First-principles data

layer of atomic O on the Ir(111) surface, oxygen coverage 10.3 nm⁻² by r²SCAN+rVV10 on rescaled rev-vdW-DF2 geometries (remark: the same calculation in rev-vdW-DF2 missed its lab check on pure metals) → mean adsorption energy per O atom (O taken from gaseous H2O minus H2, negative if exothermic) 0.86 eV
layer of atomic O on the Si-terminated CoSi2(111) surface, oxygen coverage 4.0 nm⁻² by r²SCAN+rVV10 on rescaled rev-vdW-DF2 geometries (remark: the same calculation in rev-vdW-DF2 missed its lab check on pure metals; the thin clean slab is slightly more stable with its upper planes slid) → mean adsorption energy per O atom (O taken from gaseous H2O minus H2, negative if exothermic) -0.30 eV
layer of atomic O on the Al/Sc-terminated Al3Sc(111) surface, oxygen coverage 4.6 nm⁻² by BEEF-vdW on rescaled rev-vdW-DF2 geometries (remark: the same calculation in rev-vdW-DF2 missed its lab check on pure metals) → mean adsorption energy per O atom (O taken from gaseous H2O minus H2, negative if exothermic) -2.24 eV
layer of atomic O on the Ru/Si-terminated CsCl-type RuSi(110) surface, oxygen coverage 5.5 nm⁻² by RPBE on rescaled rev-vdW-DF2 geometries (remark: the same calculation in rev-vdW-DF2 missed its lab check on pure metals; the layer reconstructs the surface, and other reconstructions may be lower) → mean adsorption energy per O atom (O taken from gaseous H2O minus H2, negative if exothermic) 0.08 eV
layer of atomic O on the Al/Ir-terminated IrAl(110) surface, oxygen coverage 5.9 nm⁻² by BEEF-vdW on rescaled rev-vdW-DF2 geometries (remark: the same calculation in rev-vdW-DF2 missed its lab check on pure metals) → mean adsorption energy per O atom (O taken from gaseous H2O minus H2, negative if exothermic) -0.53 eV
layer of atomic O on the Ni/Si-terminated NiSi(111) surface, axes b < a < c, 10.4 O atoms/nm² by RPBE on rescaled rev-vdW-DF2 geometries (remark: the same calculation in rev-vdW-DF2 missed its lab check on pure metals; the layer reconstructs the surface, and other reconstructions may be lower) → mean adsorption energy per O atom (O taken from gaseous H2O minus H2, negative if exothermic) -0.86 eV